compound  space group  case  functional  remark  result  measured
chalcopyrite CdGeAs2 (110) surface  -  d_slab = 4.2 Å  DFT (LDA)  -  E_vac − E_VBM 5.53 eV  -
Na3Sn  I4/mmm  (100) surface, 4.8 Å film  DFT-PBEsol  -  γ_surf 0.28 J m-2  -
Sn2SSe3  P21/m, No. 11  ultrathin sheet, 2-layer-thick film  r2SCAN+D3(BJ)  -  mean nearest-neighbor separation 2.648 angstrom; thickness d from the bottommost to the topmost atom 9.272 angstrom; average interlayer spacing 6.135 angstrom  -
SnZn6La2Ge2  Amm2, No. 38  -  DFT-r2SCAN  -  formation energy -0.47 eV per atom  -
PbAs2O6  P-31m  Ti substituting for As, 1 in 6  DFT-PBE  doubtful: it includes the strain energy of another functional's geometry  energy of substitution -4.15 eV  -
SiO2 (010) surface  Cc, No. 9  d_slab = 4.4 Å  RPBE  -  E_vac − E_CBM 1.98 eV  SiO2 (phase not stated): electron affinity = 0.9 eV
InAuSb2  R3m  (11-20) surface, 4.5 Å film  DFT-PBEsol  -  workfunction 4.46 eV  -
InCuPt2  P4/mmm, No. 123  Sn_In defect, with 25% tin  WC  -  density of states within about 0.4 eV of the Fermi energy 0.266 states/eV per atom  -
Mo2NbTaS8  -  ultrathin sheet  SevenNet-0 (machine-learned potential)  -  mixing energy relative to isostructural NbMoS4 and TaMoS4 sheets -0.615 meV per atom  -
AlGa2Sb3 (11-20) surface  P3m1, No. 156  d_slab = 8.8 Å  PW91  -  E_vac − E_VBM 4.54 eV  -
AlFe6AsN2 (100) surface  I-42m, No. 121  d_slab = 5.2 Å  DFT-r2SCAN  -  density of states within about 0.2 eV of the Fermi energy 0.655 states/eV per atom; spin polarization near the Fermi level -24.98 %; largest on-site spin moment 2.550 Bohr magnetons  -
NbZrTi2Si8  Cm, No. 8  -  DFT-PBEsol  -  V/N 14.7 Å³ per atom  -
Sn3SiGe4  P3m1, No. 156  V_Ge^0 defect (site 3 of 4), 32 atoms per supercell  DFT-r2SCAN  -  density of states within about 0.4 eV of the Fermi energy 0.192 states/eV per atom  -
Zr2GeSiO8  Imm2, No. 44  -  MACE-MPA-0 (machine-learned potential)  -  V/N 11.1 Å³ per atom  -
Mg2PCl (11-20) surface  P-6m2, No. 187  d_slab = 11.2 Å  DFT-PBEsol  -  E_vac − E_VBM 4.95 eV  -
LiYGa4  P-6m2  (11-20) surface, 6.5 Å film  DFT-PBE  -  γ_surf 1.00 J m-2  -
ZnScSi  P-6m2, No. 187  Ge_Si defect, 1-in-12 replacement  DFT-PBE  -  lattice parameter a 4.195 angstrom; length of lattice vector c 3.266 angstrom; average nearest-neighbor distance at the 3-coordinate dopant site 2.458 angstrom; ΔV_atom/V_atom 0.460 %  -
Nb3B2  P4/mbm, No. 127  -  DFT-r2SCAN  -  density of states within about 0.4 eV of the Fermi energy 0.288 states/eV per atom  -
AlAg3  Pmmn, No. 59  -  r2SCAN+rVV10  -  density of states within about 0.2 eV of the Fermi energy 0.295 states/eV per atom  -
TaN (11-20) surface  P-6m2, No. 187  d_slab = 8.7 Å  DFT (LDA)  -  density of states within about 0.2 eV of the Fermi energy 0.511 states/eV per atom  -
LaYO3  P3m1  neutral Y-on-La antisite, 30-atom cell  HSE06@PBE  -  computed largest Eg near the Fermi energy 5.772 eV; computed HOMO-LUMO energy gap ΔEHL 5.772 eV  -
Zr5HfN6  C2/m, No. 12  -  DFT-PBEsol  -  lattice parameter a 16.70 angstrom; b-axis length 3.212 angstrom; length of lattice vector c 5.564 angstrom; β angle of the conventional unit cell 109.4 °  -
VMgLiO4  Cmcm, No. 63  -  rSCAN  doubtful: it includes the strain energy of another functional's geometry  formation energy -2.76 eV per atom  -
t-Te  -  V_Te^0 defect, 27 atoms per supercell  RPBE  -  computed HOMO-LUMO energy gap ΔEHL 0.000 eV  -